Simulation summary

TaCu3Zn2 in P4/mmm
functional: r²SCAN
Ta 5d electron count per atom (filled states): 4.3
EF-referenced center of mass of the occupied Ta 5d partial DOS: -2.25 eV
Cu 3d electron count per atom (filled states): 9.7
EF-referenced center of mass of the occupied Cu 3d partial DOS: -3.39 eV
Zn 3d electron count per atom (filled states): 10
EF-referenced center of mass of the occupied Zn 3d partial DOS: -7.65 eV

ordered Sr₀.₅Ca₀.₅Sn₃ in #123
functional: r²SCAN
unscreened free-electron (Drude) plasma energy: 4.85 eV
ħω of the lowest plasmon: 13.03 eV
negative of the ratio of the real to the imaginary part of the permittivity at 633 nm: 1.6
percentage of solar radiation absorbed by an opaque slab: 17 %
daylight transmittance of a 10 nm film: 19 %
width of the energy range where the principal components of Re ε differ in sign: 0.00 eV

ordered Hf₀.₅Ti₂.₅Mn₂ in #123
functional: r²SCAN
interband contribution to ε2 at 0.5 eV: 81
interband contribution to ε2 at 0.75 eV: 51
interband contribution to ε2 at 1 eV: 37
interband contribution to ε2 at 1.25 eV: 29
interband contribution to ε2 at 1.5 eV: 22
interband contribution to ε2 at 2 eV: 17

Na4Ho3TmSe8 in R-3m
functional: r²SCAN+rVV10
formation enthalpy: -1.99 eV atom⁻¹

CaMg2NpO6 in R3
functional: r²SCAN shifted to the HSE06 gap
photon energy at which the direct absorption coefficient reaches 1 μm⁻¹: 4.18 eV
computed optical absorption onset relative to Eg: 0.07 eV
photon energy at which the direct absorption coefficient reaches 10 μm⁻¹: 5.07 eV
direct optical absorption coefficient α at λ = 589 nm: 0.00 per μm
limiting efficiency of a 0.5-micrometre-thick solar cell based on the direct absorption spectrum: 0.0 %

Eu2 Gd1 O6 Sb1 in #87
functional: r²SCAN
magnetic moment per atom: 2.10 Bohr magnetons per atom

Ag3TaF8 in C2/c
functional: r²SCAN
hole effective mass at 3° from the c axis: 9.0 m0
effective mass of holes at 3° to the bc-plane normal: 9.1 m0
m*h,b: 16 m0

lanthanum copper platinum oxide La₂CuPtO₆ in #12
functional: r²SCAN
relative change in magnetic moment per unit volumetric strain, (dM/M)/(dV/V): 0.18
B: 142 GPa

S2 Te1 Tl6 in #157
functional: r²SCAN+rVV10
occupied Te 5p band center relative to the valence band maximum: -1.56 eV
S 3p electron count per atom (filled states): 4.6
occupied S 3p band center relative to the valence band maximum: -2.31 eV

Ag1 As2 La2 Mn1 O2 in #115
functional: r²SCAN
magnetization: 0.30 T
spin polarization ratio at the Fermi level: 100 %

Ce1 Cl1 S2 Tl1 in #11
functional: r²SCAN+rVV10
a-axis hole mass mh,a: 0.58 m0
m*h,b: 1.2 m0
out-of-plane hole effective mass (⊥ ab): 17 m0

cesium bismuth cadmium bromide CsBiCd₂Br₈ in #12
functional: r²SCAN+rVV10
occupied Cd 4d band center relative to the valence band maximum: -7.42 eV
Br 4p electron count per atom (filled states): 5.5
occupied Br 4p band center relative to the valence band maximum: -1.56 eV